## Si(100)-(2×1) passivated with one I per dimer atom (two per dimer), etch step (*Si)2(*SiI)SiI + I2(g) → (*Si)2SiI2 + *SiI2 (I2 breaking the Si-Si dimer bond), 1.18 nm² cell
rev-vdW-DF2//r2SCAN+rVV10 results
remark: r2SCAN+rVV10 missed its lab check on barriers; a ligand bridges two atoms, which the equation doesn't show; a lower path may exist; includes the strain of a crowded layer; other bonds change too
reverse reaction barrier: 0.57 eV